Calculated properties

Q: What does r²SCAN+D3(BJ)+SOC give for SnCdCu2Se2S2 (Fmm2)?
A: The mixing enthalpy with respect to I-42m Cu2CdSnSe4 and I-42m Cu2CdSnS4 is 5.128 meV atom⁻¹.